Computed values

r²SCAN run on Rh5Co3Cr (space group #44) (remark: doubtful: the run may have ended in a false, metastable or unconverged electronic or spin state) finished: N(E) within ~0.4 eV of E_F = 1.271 states/eV per atom
r²SCAN run on ZnRh2Hf (space group #225), Au atom occupying a Rh lattice site, 1 out of 16 finished: N(E) within ~0.4 eV of E_F = 0.396 states/eV per atom
HSE run on In3Cu2 (space group #164), Cd atom occupying an In lattice site (11-fold site), 1 out of 18 finished: N(E) within ~0.4 eV of E_F = 0.292 states/eV per atom
r²SCAN run on ZrHf3Se3Te5 (space group #156), I atom occupying a Te lattice site (site 1 of 5), 1 out of 20 finished: N(E) within ~0.4 eV of E_F = 0.242 states/eV per atom
GGA-PBEsol run on W4V5 (space group #164), Nb atom occupying a W lattice site (next to 8 V), 1 out of 16 finished: N(E) within ~0.4 eV of E_F = 1.011 states/eV per atom
HSE run on Cu2AuLa2 (space group #127), neutral Au vacancy, periodic cell with 30 atoms finished: N(E) within ~0.4 eV of E_F = 0.637 states/eV per atom
r2SCAN+SOC run on TaVMoC2 (space group R3m), neutral V-on-Mo antisite, 35-atom cell finished: N(E) within ~0.4 eV of E_F = 0.574 states/eV per atom
HISS run on Cu2CaO3 (space group #59) finished: N(E) within ~0.4 eV of E_F = 0.174 states/eV per atom
optB88-vdW run on V3Ag2S6Te (space group #189), Zn atom occupying an Ag lattice site, 1 out of 6 finished: N(E) within ~0.4 eV of E_F = 0.383 states/eV per atom
GGA-PBEsol run on Al4CuAg2 (space group #44), neutral Ag vacancy (next to 2 Ag, 9 Al and 1 Cu), periodic cell with 35 atoms finished: N(E) within ~0.4 eV of E_F = 0.342 states/eV per atom
r2SCAN+rVV10 run on Ta3V2Ni (space group Cmmm) finished: N(E) within ~0.4 eV of E_F = 1.105 states/eV per atom
GGA-PBEsol run on ZnRhRuTi (space group #99) finished: N(E) within ~0.4 eV of E_F = 0.544 states/eV per atom
r²SCAN run on PdRh4Ti5 (space group #123) finished: N(E) within ~0.4 eV of E_F = 1.087 states/eV per atom
HSE run on Ta2Nb3V2C7 (space group #160), N atom occupying a C lattice site (site 5 of 7), dopant: N, 4.76% finished: N(E) within ~0.4 eV of E_F = 0.318 states/eV per atom
r²SCAN run on NiCuZnAl (space group P4mm) finished: N(E) within ~0.4 eV of E_F = 0.339 states/eV per atom
HSE06+D3(BJ) run on Nb2Mo2S5Se3 (space group P1), Sb substituting for Se (site 1 of 3), 1 in 6 (remark: doubtful: the cells may differ in a second way, such as a distortion that only some of them made, so their differences needn't come from the stated change) finished: N(E) within ~0.4 eV of E_F = 0.330 states/eV per atom